Computed values

[SevenNet-l3i5 (machine-learned potential)] CoNiCd2Sb8 (space group #2): enthalpy of mixing ΔH_mix from the P21/c end members NiCdSb4 and CoCdSb4 = -2.835 meV/atom
[DFT-PBE] WCrSi4(1 1 0) (space group #12), 11.6 Å film (remark: doubtful: it includes the strain energy of another functional's geometry): surface energy σ = 2.18 J/m2
[PBE+D3(BJ)] chalcopyrite zinc germanium arsenide, copper substituting for zinc, 25% Cu: theoretical highest occupied to lowest unoccupied eigenvalue gap = 0.000 eV
[DFT-PBEsol] ordered Sn0.5Si0.5C (space group #156), bismuth substituting for tin (site 1 of 3), 1 in 9 (remark: doubtful): total magnetization of the cell = 0.124 μ_B, largest local magnetic moment (spin contribution) = 0.013 μ_B
[DFT-PBE] Nb (niobium): electronic density of states near the Fermi level (within about 0.4 eV) = 1.388 states/eV per atom
[r2SCAN+D4] SrZn2Sb2(11-20) (space group #164), 9.1 Å film (remark: doubtful: it includes the strain energy of another functional's geometry): surface energy σ = 0.56 J/m2
[PBE+D3(BJ)] AlB3N2P2 (space group P21/m): volume = 12.8 Å^3/atom
[HSE06@PBE] NaBiO2 (space group #141): theoretical energy band gap = 1.62 eV